Formula, Space group, System, Functional, Remark, Result
monoclinic SnGeSi2O8, "C2, monoclinic", "V_O^0 defect (site 2 of 4), 24-atom supercell, referenced to the pure elements", PBEsol+D3, doubtful: it includes the strain energy of another functional's geometry, formation energy 3.82 eV
trigonal Cd3Hg3SSe5, "P3m1, trigonal", "Te_Se defect (site 3 of 5), substituted fraction x = 1/15", HSEsol, -, calculated widest band gap in the vicinity of the Fermi level 0.465 eV; calculated ε(lowest unoccupied) − ε(highest occupied) 0.465 eV
rhombohedral Zr3CN, "R3c, rhombohedral", "V_C^0 defect, cell size N_atoms = 30", PBEsol, -, DOS near E_F (about ±0.4 eV) 0.643 states/eV per atom
rhombohedral Cd3Zn2S3Se2, "R3m, rhombohedral", "(11-20) slab, 6.1 Å thick layer", r2SCAN+D3(BJ), doubtful: it includes the strain energy of another functional's geometry, specific surface energy 0.55 J m-2